tetragonal RaIn2Te4 (I422) by r2SCAN+rVV10 -> nearest neighbours (In–Te) 2.82 Å, nearest neighbours (Ra–Te) 3.68 Å
rhombohedral TlMn3I8 (R-3m) by r2SCAN+U+rVV10 -> nearest neighbours (Mn–I) 2.92 Å, nearest neighbours (Tl–I) 3.14 Å
tetragonal AuSn5Sb4 (I4/mmm) by r2SCAN+rVV10 -> nearest neighbours (Au–Sn) 2.78 Å, nearest neighbours (Sn–Sb) 3.01 Å
Y2FeNi3Ge4 (P-4m2) by r2SCAN -> nearest neighbours (Ni–Ge) 2.35 Å, nearest neighbours (Fe–Ge) 2.42 Å, nearest neighbours (Y–Ge) 3.08 Å
CsTlAgBr6 (C2) by r2SCAN+rVV10 -> nearest neighbours (Ag–Br) 2.59 Å, nearest neighbours (Tl–Br) 2.66 Å, nearest neighbours (Cs–Br) 3.52 Å
tetragonal Ba2Pt4SnGe3 (P-4m2) by r2SCAN -> nearest neighbours (Pt–Ge) 2.58 Å, nearest neighbours (Pt–Sn) 2.67 Å, nearest neighbours (Ba–Pt) 3.42 Å
monoclinic Cs2LaUS4 (P2/m) by r2SCAN+rVV10 -> nearest neighbours (U–S) 2.85 Å, nearest neighbours (La–S) 2.90 Å, nearest neighbours (Cs–S) 3.48 Å
KCr2TiO8 (C2/m) by r2SCAN+U -> nearest neighbours (Cr–O) 1.60 Å, nearest neighbours (Ti–O) 1.94 Å, nearest neighbours (K–O) 2.80 Å
orthorhombic La4GaAl3 (Pmm2) by r2SCAN -> nearest neighbours (Ga–Al) 2.63 Å, nearest neighbours (Al–Al) 2.65 Å, nearest neighbours (La–Al) 3.30 Å, nearest neighbours (La–Ga) 3.30 Å
K2IrBr2Cl4 (I4/mmm) by r2SCAN+rVV10 -> nearest neighbours (Ir–Cl) 2.33 Å, nearest neighbours (Ir–Br) 2.46 Å, nearest neighbours (K–Br) 3.46 Å
orthorhombic Ba5Sr2Mg (Pmc2_1) by r2SCAN -> nearest neighbours (Sr–Mg) 3.73 Å, nearest neighbours (Ba–Mg) 3.79 Å, nearest neighbours (Ba–Sr) 4.11 Å, nearest neighbours (Ba–Ba) 4.34 Å
trigonal Cs3RbMg2Cl8 (P-3m1) by r2SCAN+rVV10 -> nearest neighbours (Mg–Cl) 2.28 Å, nearest neighbours (Rb–Cl) 3.05 Å, nearest neighbours (Cs–Cl) 3.27 Å
SrCa2Ge4 (Immm) by r2SCAN -> nearest neighbours (Ge–Ge) 2.54 Å, nearest neighbours (Ca–Ge) 3.05 Å, nearest neighbours (Sr–Ge) 3.35 Å
triclinic C7H7ClO4 (P-1) by r2SCAN+rVV10 -> nearest neighbours (H–O) 0.97 Å, nearest neighbours (C–H) 1.08 Å, nearest neighbours (C–O) 1.25 Å, nearest neighbours (C–C) 1.38 Å, nearest neighbours (C–Cl) 1.74 Å
C17H12FNO3 (P21) by r2SCAN+rVV10 -> nearest neighbours (C–H) 1.08 Å, nearest neighbours (C–O) 1.20 Å, nearest neighbours (C–N) 1.32 Å, nearest neighbours (C–F) 1.35 Å, nearest neighbours (C–C) 1.36 Å
tetragonal LaTiSi (P4/nmm) by r2SCAN -> nearest neighbours (Ti–Si) 2.68 Å, nearest neighbours (La–Si) 3.14 Å
orthorhombic CaCu2P4 (Fddd) by r2SCAN -> nearest neighbours (P–P) 2.16 Å, nearest neighbours (Cu–P) 2.31 Å, nearest neighbours (Ca–P) 3.00 Å
trigonal NaSrTmCl6 (P-31c) by r2SCAN+rVV10 -> nearest neighbours (Tm–Cl) 2.60 Å, nearest neighbours (Na–Cl) 2.84 Å, nearest neighbours (Sr–Cl) 2.88 Å
monoclinic La4Ag3Au (Pm) by r2SCAN -> nearest neighbours (Ag–Ag) 2.98 Å, nearest neighbours (Ag–Au) 3.05 Å, nearest neighbours (La–Au) 3.15 Å, nearest neighbours (La–Ag) 3.17 Å
monoclinic AgSeS (P2/m) by r2SCAN -> nearest neighbours (S–S) 2.02 Å, nearest neighbours (Se–Se) 2.30 Å, nearest neighbours (Ag–Se) 2.69 Å
orthorhombic LaMg4Ga2 (Cmmm) by r2SCAN -> nearest neighbours (Ga–Ga) 2.47 Å, nearest neighbours (Mg–Ga) 2.76 Å, nearest neighbours (La–Ga) 3.38 Å
orthorhombic KPdU2S4 (Cmcm) by r2SCAN -> nearest neighbours (Pd–S) 2.44 Å, nearest neighbours (U–S) 2.73 Å, nearest neighbours (K–S) 3.10 Å
orthorhombic Ba3Y2O6 (Pbam) by r2SCAN -> nearest neighbours (Y–O) 2.11 Å, nearest neighbours (Ba–O) 2.57 Å
C13H18O2 (P-1) by r2SCAN+rVV10 -> nearest neighbours (C–H) 1.08 Å, nearest neighbours (C–O) 1.22 Å, nearest neighbours (C–C) 1.33 Å